Calculated properties

formula; space group; system; functional; remark; ionization potential [eV]; expt.
InSbSe3; -; neutral vacancy on the selenium sublattice (VSe) (next to 3 Sb) in a sheet, 35-atom cell; PBEsol; doubtful; 5.5; -
TeO3; Pnma; (100) surface, 13.2 Å film; HSE06@PBE; -; 10.3; -
zinc-blende HgSe; F-43m; (110) surface, 13.0 Å film; PBEsol; -; 5.2; HgSe (F-43m): ionisation energy 5.8 eV (photoelectric threshold)
SnGeSe2; R3m; (11-20) surface, 8.2 Å film; r2SCAN; -; 5.0; -